Task: estimate the rev-vdW-DF2 result for a neutral Se vacancy (VSe) in Pt2SSe (P-4m2) (32 atoms per supercell, pure elements as reference).
Answer: ΔE_f 3.31 eV

Q: What does optB86b-vdW give for a neutral Se vacancy (VSe) (next to 1 Ag, 2 Bi and 3 Sr) in SrAgBiSe3 (P21/m) (24 atoms per supercell, pure elements as reference) (remark: doubtful: it includes the strain energy of another functional's geometry)?
A: The ΔE_f is 2.03 eV.

Task: estimate the HSE06 result for Ac4Cu4O4SeS3 (I4mm).
Answer: atomic volume 18.5 Å³/atom

Q: What does MACE-MPA-0 (machine-learned potential) give for Ni10AlIn5 (Immm)?
A: The atomic volume is 14.0 Å³/atom.

Task: estimate the PBEsol result for the (100) α-sodium monouranate surface (8.5 Å thick film).
Answer: E_surf 0.53 J/m^2

Q: What does SCAN give for CsTlK2S2 (Pmn21)?
A: The direction-averaged hole mass m_h (harmonic mean) is 1.238 m₀ and the median photon energy of the optical transitions is 4.890 eV.

Q: What does r²SCAN+D3(BJ)-ATM give for a N dopant on an O site (NO) (next to 1 Ga and 2 Ta) in gallium tantalate (Cmmm) (1-in-16 replacement)?
A: The total magnetization of the cell is 1 μB and the largest local magnetic moment (spin contribution) is 0.660 μB.

Q: What does r²SCAN+SOC give for the (0001) rhodium surface (R-3m) (6.5 Å thick film)?
A: The E_surf is 2.12 J/m^2.

Q: What does PBEsol give for the (11-20) surface of Mn2AuC (R-3m) (5.8 Å film)?
A: The E_surf is 2.16 J/m^2.

Task: estimate the v2-sregTM result for a neutral P interstitial in Ti4P3 (I-43d) (28-atom cell).
Answer: density of electronic states g(E) within roughly 0.4 eV on either side of the Fermi level 0.654 states/eV per atom

Q: What does r²SCAN-L give for A15 trimolybdenum silicide (Pm-3n)?
A: The density of electronic states g(E) within roughly 0.4 eV on either side of the Fermi level is 0.495 states/eV per atom.

Task: estimate the r²SCAN+rVV10 result for Cl substituting for Se in PtPdTe2Se2 (P21/c) (1 in 8) (remark: doubtful).
Answer: substitution energy E_sub -0.44 eV

Q: What does PBEsol give for Pb2CdSnTe4 (P2/m)?
A: The Hill shear modulus is 21.83 GPa, the Hill Young's modulus E_H is 56.79 GPa and the VRH Poisson's ratio is 0.301.

Q: What does PBEsol give for Mg3Mn2SnBr18 (P-1) (remark: doubtful: it relaxed to a cell whose proportions differ from the given one's by over 8%)?
A: The effective mass of electrons is 1.34 m₀.

Q: What does r²SCAN give for Co substituting for Fe in Ba3NbFe2O9 (P-3m1) (1 in 4) (remark: doubtful)?
A: The density of electronic states g(E) within roughly 0.4 eV on either side of the Fermi level is 0.122 states/eV per atom, the spin polarization near the Fermi level is 24.32 % and the total magnetization of the cell is 15 μB.

Task: estimate the HSE06 result for the (010) surface of TlFeBr3 (Pnma) (3.8 Å film).
Answer: calculated bandgap energy 2.91 eV

Task: estimate the r²SCAN+rVV10 result for a neutral interstitial H atom (H(i)) in Sr2FePbO6 (P21/c) (40-atom supercell) (remark: not the ground state).
Answer: density of electronic states g(E) within roughly 0.4 eV on either side of the Fermi level 0.103 states/eV per atom, spin polarization near the Fermi level 91.08 %, total magnetization of the cell 17 μB and largest local magnetic moment (spin contribution) 3.692 μB

Task: estimate the HSE06 result for a neutral interstitial Li atom (Li(i)) in TiPtS2Se2 (Pm) (24 atoms per supercell, pure elements as reference) (remark: doubtful: it includes the strain energy of another functional's geometry).
Answer: ΔE_f -1.27 eV

Q: What does PBEsol give for NbWMn4 (P-3m1)?
A: The bulk modulus B_0 is 295 GPa.

Task: estimate the r²SCAN+rVV10 result for WTiMo2Se8 (Pmm2).
Answer: density of electronic states g(E) within roughly 0.4 eV on either side of the Fermi level 0.325 states/eV per atom

Q: What does PBEsol give for Rb6Tl3As2P (C2)?
A: The atomic volume is 38.2 Å³/atom.

Q: What does SevenNet-l3i5 (machine-learned potential) give for the (10-11) Au6CuSn12 surface (R-3) (7.7 Å thick film)?
A: The E_surf is 0.34 J/m^2.

Q: What does MS-B86bl give for the (100) PdPtGe surface (P4/nmm) (9.6 Å thick film) (remark: doubtful)?
A: The density of electronic states g(E) within roughly 0.2 eV on either side of the Fermi level is 0.380 states/eV per atom.

Task: estimate the HISS result for H2InPO5 (P-1).
Answer: calculated bandgap energy 6.68 eV